* isolated neutral Ga–Bi atom pair, lowest state identified, atoms colliding head-on, vs. initial relative kinetic energy: scalar-relativistic PBE0 (remark: not checked against measurements; lacks spin-orbit coupling, which matters here) r_min at 1 eV 2.021 Å, r_min at 3 eV 1.890 Å, r_min at 10 eV 1.671 Å, r_min at 30 eV 1.433 Å, r_min at 100 eV 1.164 Å
* pristine Mo(110), MoF6 adsorbed, 1.12 nm² periodic slab model: r²SCAN+rVV10 adsorption energy of the intact molecule, negative when bound -3.39 eV
* In-Ga-Zn oxide (amorphous, 1:4:1 metal atomic ratio), O atom (neighbours Ga at 1.82 Å (which has 4 O), Ga at 1.89 Å (4 O), Zn at 2.01 Å (5 O); 3.13 Å from the defect) at an O vacancy holding one H (charge +1; as H on metal; the missing O was bonded to 3 Ga; nearest metals Ga at 1.8 Å, Ga at 2.3 Å, Ga at 2.8 Å, Ga at 3.0 Å and Ga at 3.1 Å): HSE06 ΔSCF on r²SCAN geometries (remark: not checked against measurements; a learned potential made the glass; without the cell's charged background, about 0.2 eV higher per unit of positive charge) XPS chemical shift ΔE_b of the O 1s level relative to its mean in the defect-free film -0.29 eV
* diamond cubic elemental silicon in Fd-3m, N in an interstitial position (N_i), charge 0, spin 1/2, about Cs symmetry, nucleus: Si with 4 Si at 2.37 to 2.46 Å, 3.29 Å from the atom with the most spin: PBEsol on HSE06 geometries (remark: the isotropic part lacks core polarization) ²⁹Si a_iso -77.0 MHz, anisotropic HF interaction constant b for ²⁹Si (defined by A∥ = a + 2b) 1.85 MHz